DFT results

Within GGA-PBEsol, a neutral Al vacancy (site 2 of 2) in Al2InP3 (space group #156) (24 atoms per supercell) is found to have a largest displacement of a host atom of 0.147 Å. A neutral F interstitial in MoNbS2Se2 (space group #156) (biaxially strained by -0.8% in the (0001) plane, cell of 24 atoms) was studied in PBE+D3(BJ), where its largest displacement of a host atom equals 1.162 Å. Within GGA-PBEsol, a neutral O interstitial in ordered HfGe0.5Si0.5Te (space group #115) (24 atoms per supercell) is found to have a largest displacement of a host atom of 0.338 Å. Within rev-vdW-DF2, the neutral W self-interstitial in SeTeW (space group #187) (24 atoms per supercell) is found to have a largest displacement of a host atom of 1.277 Å.